DFT results

formula; functional; result
substitutional Se on Ge site 3 of plane 5, with 1 Ge and 3 Si nearest neighbors, in sample 4 of an amorphous Ti0.33(Si,Ge)0.67 contact to Si0.5Ge0.5; a tunnelling model on r2SCAN (VASP, relaxed); log10 of the contact resistivity in Ω cm² -9.41
O/Ru(0001) at -4.8% strain; BEEF-vdW (VASP, free layers: 2, k points: 12, layers: 4); "O adsorption energy at 1/4 ML -2.43 eV; O adsorption energy from 1/4 to 1/2 ML -1.93 eV; O adsorption energy from 1/2 to 1 ML -1.05 eV; change in work function at 1/4 ML 0.37 eV; upright O vibration at 1/4 ML 512 cm⁻¹"
Σ5(310) CSL boundary of W (cell enlarged 2-fold) hosting S in interstitial cavity 1; r2SCAN (VASP, on a learned potential's structure, coarse mesh); segregation energy per defect -3.38 eV
lead diffusion via Si⁰-Si³⁺-O in the rough Si(001)/SiO2 interface model (entry 25, d(Si-Si) = 2.37 Å, ∠Si-O-Si = 141°); PET-MAD (a learned potential); "formation energy relative to the atom in crystalline Si 2.58 eV; energy change in the hop 0.936 eV"
Ge migration along the Si⁰-Si¹⁺-O path at the Si(110)/SiO2 interface (model A, entry 10: Si-Si bond length 2.35 Å, Si-O-Si bond angle 135°) under +4.2% strain; HSE06 hybrid DFT; "energy change in the hop 0.287 eV; migration barrier 1.30 eV"
oxygen adsorbed on a single atomic layer of platinum over iridium on gold (111) subjected to -4.8% strain; the mean of r2SCAN and BEEF-vdW; "O adsorption energy at 1/4 ML -1.18 eV; O adsorption energy from 1/4 to 1/2 ML -0.668 eV; O adsorption energy from 1/2 to 1 ML 0.39 eV; upright O vibration at 1/4 ML 466 cm⁻¹; energy of swapping the top two layers under oxygen -0.39 eV/atom"
(10-11) Ru grain boundary containing one C atom in each of interstitial voids 1 and 3; r2SCAN (our DFT code, relaxing); "segregation energy per defect -0.379 eV; boundary energy -0.329 J/m²; excess volume 1.04 Å; specific resistance 0.9585 fΩ m²"
O-doped Cu Σ17(530) grain boundary (interstitial site 1); PET-MAD (a learned potential, grain ang: 18, relaxed ang: 14); "segregation energy per defect -1.18 eV; boundary energy 0.399 J/m²; excess volume 0.406 Å"